DFT results

rock-salt SrO with 8 Ba for Sr in 16 formula units (one quasi-random cell, stress-free, space group P1, pseudocubic axes a ≤ b ≤ c, single domain at 0 K and fixed strain) was studied in PBEsol (remark: the same calculation in r2SCAN+rVV10 missed its lab check), where its mean zero-frequency dielectric permittivity ε(0) equals 61.6, its static dielectric constant ε0 in the a direction equals 76.8, its static permittivity εb equals 53.4 and its static dielectric tensor component εcc equals 54.6.
perovskite SrTiO3 with 2 Ba for Sr and 2 Hf for Ti in 8 formula units (one quasi-random cell, stress-free, space group Cc, pseudocubic axes a ≤ b ≤ c, single domain at 0 K and fixed strain) was studied in r2SCAN+rVV10 with PBEsol's Born charges and ε∞ (remark: this method missed its lab check; the cell is polar, so this may be a frozen ferroelectric's response; omits the quantum motion that keeps real SrTiO3 non-polar), where its mean zero-frequency dielectric permittivity ε(0) equals 72.2, its static dielectric constant ε0 in the a direction equals 86.1, its static permittivity εb equals 86.1 and its static dielectric tensor component εcc equals 44.5.